DFT-PBEsol run on α-cristobalite SiO2(101) with 4.9 single silanols per nm², band of the symmetric N-H stretch of NH2 bonded to Hf (one mode per cell) at the reacting site after the step O-HfI3* + NH3 → O-HfI2(NH2)* + HI (earlier: HfI4 binds at O-H and loses I as HI), 1.6 nm² cell (remark: such values missed their lab check in r2SCAN+rVV10; another conformer than in r2SCAN+rVV10; the product may have lower forms) finished: harmonic wavenumber = 3385 cm^-1